Compound, Space group, Case, Functional, Average DOS within approximately ±0.4 eV of the Fermi level [states/eV per atom]
Sc5Sb3S, #193, "substitutional In impurity at the Sc site (8-fold site), 10% In doping", r²SCAN, 0.665
Ga2Al2AsSb3, #156, "neutral antisite Ga on the Al sublattice (site 2 of 2), 32-atom host supercell", HSE06, 0.030
alpha-TiAu, -, -, rev-vdW-DF2, 0.618
Cu5Ge, R32, "As substituting for Ge, 1 in 4", rev-vdW-DF2, 0.297
Si4C3Ge, #25, -, r²SCAN, 0.094
Hf3Ta2Ga3, #162, "neutral Hf vacancy, 48-atom host supercell", HSE06, 0.463
Pd16TaIn15, #225, -, r²SCAN, 0.404
Ba2Mg4GaSn3, P-4m2, "neutral Mg vacancy (site 3 of 3), 30-atom cell", r2SCAN+SOC, 0.399
Sc4InN3, P63/mmc, "neutral Sc interstitial, 48-atom cell", LDA, 0.297
ZrRh2Cu, P4/mmm, -, r2SCAN+SOC, 0.787
Au12InSi, #148, -, HSEsol, 0.219
TiNiZnIn, #216, "neutral antisite Ti on the Ni sublattice, 32-atom host supercell", GGA-PBEsol, 0.550